Task: estimate the r²SCAN+SOC result for a neutral Se-site vacancy (V_Se) (next to 6 Pb) in monoclinic Pb3Sn2S3Se2 [Cm] (30-atom cell, chemical potentials of the pure elements) (remark: doubtful: it includes the strain energy of another functional's geometry).
Answer: formation enthalpy 2.1 eV

Task: estimate the optB88-vdW result for a neutral O-site vacancy (V_O) (next to 1 As) in stillwellite-type BaBAsO5 (24-atom cell, chemical potentials of the pure elements) (remark: doubtful: it includes the strain energy of another functional's geometry).
Answer: formation enthalpy 2.0 eV

Q: What does MS-PBEl give for a neutral Rh-on-Mg antisite (next to 3 Rh) in Ba4Mg2RhCu [P-6m2] (32-atom cell, from the pure elements) (remark: doubtful: it includes the strain energy of another functional's geometry)?
A: The formation enthalpy is 0.3 eV.

Task: estimate the PET-OMat-S (machine-learned potential) result for a neutral Mg-site vacancy (V_Mg) (site 3 of 3) in rhombohedral SrCa2Mg9 [R-3m] (48-atom cell, chemical potentials of the pure elements).
Answer: formation enthalpy 0.8 eV

Task: estimate the DFT (PBEsol) result for a neutral Cr-site vacancy (V_Cr) in monoclinic LaZr2CrN4 [P21/m] (32-atom cell, chemical potentials of the pure elements).
Answer: formation enthalpy 0.7 eV

Q: What does r²SCAN+rVV10 give for a neutral interstitial O atom (O_i) in cubic Cs2InCrBr6 [Fm-3m] (30-atom cell, chemical potentials of the pure elements) (remark: not the ground state; doubtful: it includes the strain energy of another functional's geometry)?
A: The formation enthalpy is -0.8 eV.

Task: estimate the SevenNet-0+D3(BJ) (machine-learned potential) result for a neutral S-site vacancy (V_S) (site 4 of 8) in trigonal Hf2TiSnS8 [P3m1] (36-atom cell, chemical potentials of the pure elements).
Answer: formation enthalpy 2.0 eV

Q: What does PET-MAD-S 1.6 (machine-learned potential) give for a neutral Ge-site vacancy (V_Ge) in cubic Pt7Ge [Fm-3m] (32-atom host supercell, Pt-rich regime)?
A: The formation enthalpy is 0.4 eV.